Simulation summary

| Compound | Symmetry | Method | Result | measured |
|---|---|---|---|---|
| Ca₆NaNi₃O₁₂ | No. 5 | r2SCANh | calculated smallest direct gap 1.82 eV; calculated density 4.22 g/cc; signed distance to the hull of all other phases (positive above) 12 meV/atom | - |
| EuTa2S6 | P-31m | r²SCAN | calculated smallest direct gap 0.17 eV | - |
| O₉YZr₄ | No. 1 | HSE06 | calculated smallest direct gap 1.07 eV | - |
| InLa₃O₆ | No. 146 | HSE06 | calculated smallest direct gap 5.34 eV; bandgap calculated with spin–orbit coupling (SOC) 4.94 eV | - |
| Sr27Se20S6 | Fm-3m | r2SCANh | calculated smallest direct gap 0.73 eV; calculated density 4.23 g/cc; signed distance to the hull of all other phases (positive above) 14 meV/atom | - |
| CuO₅Sc₃ | No. 187 | r²SCAN | calculated smallest direct gap 1.93 eV | - |
| CsI₃Sr | No. 62 | HSE06 | calculated smallest direct gap 4.56 eV | - |
| FeV2O4 | I41/amd | r2SCANh | calculated smallest direct gap 1.24 eV; calculated density 4.93 g/cc; signed distance to the hull of all other phases (positive above) -20 meV/atom | FeV2O4 (spinel, Fd-3m): density 4.89 g/cm³ (X-ray density) |
| BBe₂Mo₂N₅ | No. 160 | HSE06 | calculated smallest direct gap 2.22 eV | - |
| KBC2O6 | C2 | r²SCAN | calculated smallest direct gap 6.59 eV | - |
| FeO₈P₂Te | No. 2 | r2SCAN+U | calculated smallest direct gap 2.57 eV | - |
| Cr2Ge3O10 | Cm | r2SCAN+U+rVV10 | calculated smallest direct gap 0.22 eV | - |
| B₂C₂Ca | No. 140 | HSE06 | calculated smallest direct gap 1.69 eV | - |
| CuKMoS₄ | No. 82 | HSE06 | calculated smallest direct gap 2.44 eV | - |
| BeO₅Ti₂ | No. 63 | HSE06 | calculated smallest direct gap 4.26 eV; calculated density 3.75 g/cc; signed distance to the hull of all other phases (positive above) 172 meV/atom | - |
| Li₁₅Mn₄O₁₃P₇ | No. 3 | HSE06 | calculated smallest direct gap 2.27 eV; calculated density 2.58 g/cc; signed distance to the hull of all other phases (positive above) 57 meV/atom | - |